First-principles data

* Cu diffusion along the Σ5 (210)[001] symmetric tilt grain boundary in fcc Rh: RPBE (remark: the same calculation in r2SCAN missed its lab check) energy of substitutional Cu relative to the lowest-energy Cu configuration there 0.00 eV, energy of the Cu_Rh–V_Rh pair relative to the most stable Cu state there 1.02 eV, energy of the Cu interstitial/interstitialcy relative to the lowest-energy Cu configuration there 0.33 eV
* Cu diffusion along the coherent interface of Al(111) with Ti-terminated TiN(111), matched at 1:1 surface cells, rotated by 0°, TiN strained by -5.6% and -5.6%: DFT-PBEsol (remark: the same calculation in r2SCAN missed its lab check; an idealized interface) energy of substitutional Cu relative to the lowest-energy Cu configuration there 0.00 eV, energy of the Cu_Al–V_Al pair relative to the most stable Cu state there 0.80 eV
* Cu diffusion along the coincidence interface of Rh(111) with β-Si₃N₄(0001), matched at 25:3 surface cells, rotated by 30°, Si3N4 strained by 2% and 2%: DFT-PBEsol (remark: the same calculation in r2SCAN missed its lab check; an idealized interface) energy of substitutional Cu relative to the lowest-energy Cu configuration there 0.00 eV, energy of the Cu_Rh–V_Rh pair relative to the most stable Cu state there 0.76 eV, energy of the Cu interstitial/interstitialcy relative to the lowest-energy Cu configuration there 0.95 eV